DFT results

Task: estimate the PBE result for Ag4 Lu3 Sc1 (space group Im-3m) (at the lattice parameters of ScCd3Ag4).
Answer: density of states at the Fermi level 0.576 states/eV per atom